Computed values

Crystal & Theory & Remark & Result \\
\hline
Sb–Te–Se glass (5 at.% Sb, 8 at.% Te and 87 at.% Se) & r2SCAN with HSE06's shift & a learned potential made the glass; this method failed a lab check: Tauc gap, between like materials & calculated E$_{Tauc}$ 1.150 eV \\
Ge–Sb–Te glass (27 at.% Ge, 33 at.% Sb and 40 at.% Te) & r2SCAN with HSE06's shift & a learned potential made the glass; this method failed a lab check: Tauc gap, between like materials & calculated E$_{Tauc}$ 0.437 eV \\
amorphous Si48Al29La23 oxide & r2SCAN+U with HSE06's shift & a learned potential made the glass & calculated E$_{Tauc}$ 6.386 eV; optical constant n at 633 nm 1.668 \\
Sb–Te glass (44 at.% Sb and 56 at.% Te) & r2SCAN with HSE06's shift & a learned potential made the glass; this method failed a lab check: Tauc gap, between like materials & calculated E$_{Tauc}$ 0.629 eV \\
SiLaAlBO$_x$ glass (Si:La:Al:B = 73:12:10:5) & r2SCAN+U with HSE06's shift & a learned potential made the glass & calculated E$_{Tauc}$ 6.557 eV; optical constant n at 633 nm 1.550 \\
Ge–Te–Se glass (44 at.% Ge, 21 at.% Te and 35 at.% Se) & r2SCAN with HSE06's shift & a learned potential made the glass; this method failed a lab check: Tauc gap, between like materials & calculated E$_{Tauc}$ 0.789 eV \\
Ga–Se glass (16 at.% Ga and 84 at.% Se) & r2SCAN with HSE06's shift & - & calculated E$_{Tauc}$ 1.437 eV \\
Si-La-O-N glass (cation ratio Si:La = 67:33, N/(N+O) = 0.55) & r2SCAN+U with HSE06's shift & a learned potential made the glass & calculated E$_{Tauc}$ 3.934 eV; optical constant n at 633 nm 2.016 \\
SiLaO$_x$ glass (Si:La = 90:10) & r2SCAN+U with HSE06's shift & a learned potential made the glass & calculated E$_{Tauc}$ 6.755 eV; optical constant n at 633 nm 1.531 \\
amorphous Sb19Se47S34 & r2SCAN with HSE06's shift & - & calculated E$_{Tauc}$ 1.704 eV; optical constant n at 1550 nm 2.600 \\
Sb–Te–Se glass (15 at.% Sb, 75 at.% Te and 10 at.% Se) & r2SCAN with HSE06's shift & - & calculated E$_{Tauc}$ 0.725 eV \\
Ge–As–P–Te glass (36 at.% Ge, 27 at.% As, 7 at.% P and 30 at.% Te) & r2SCAN with HSE06's shift & a learned potential made the glass; this method failed a lab check: Tauc gap, between like materials & calculated E$_{Tauc}$ 0.451 eV \\
As–Sb–Te glass (18 at.% As, 39 at.% Sb and 43 at.% Te) & r2SCAN with HSE06's shift & a learned potential made the glass; this method failed a lab check: Tauc gap, between like materials & calculated E$_{Tauc}$ 0.677 eV \\
Sb–Se glass (8 at.% Sb and 92 at.% Se) & r2SCAN with HSE06's shift & - & calculated E$_{Tauc}$ 1.522 eV; optical constant n at 1550 nm 2.679 \\
bismuth lanthanum oxide glass (La/(Bi+La) = 0.43) & r2SCAN+U with HSE06's shift & a learned potential made the glass & calculated E$_{Tauc}$ 3.133 eV; optical constant n at 633 nm 2.228 \\
amorphous Ge5Te59Se36 & r2SCAN with HSE06's shift & - & calculated E$_{Tauc}$ 0.956 eV; optical constant n at 1550 nm 3.600 \\
amorphous Sb56Te28Se16 & r2SCAN with HSE06's shift & a learned potential made the glass; this method failed a lab check: Tauc gap, between like materials & calculated E$_{Tauc}$ 0.559 eV \\
amorphous In10S71Se19 & r2SCAN with HSE06's shift & - & calculated E$_{Tauc}$ 1.908 eV \\
Sb–Se–S glass (7 at.% Sb, 84 at.% Se and 9 at.% S) & r2SCAN with HSE06's shift & - & calculated E$_{Tauc}$ 1.571 eV; optical constant n at 1550 nm 2.601 \\
amorphous Sb53Te27Se20 & r2SCAN with HSE06's shift & a learned potential made the glass; this method failed a lab check: Tauc gap, between like materials & calculated E$_{Tauc}$ 0.565 eV \\
In–Te–Se glass (5 at.% In, 40 at.% Te and 55 at.% Se) & r2SCAN with HSE06's shift & - & calculated E$_{Tauc}$ 0.871 eV \\